DFT results

compound  symmetry  functional  reflectance at 450 nm [%]  reflectance at 550 nm [%]  reflectance at 633 nm [%]  reflectance at 650 nm [%]
Pt3RhSe8  R-3m  r2SCAN+rVV10  47  45  42  42
Sn2Ga3RhLa3  P-62m  r2SCAN meta-GGA  51  48  53  54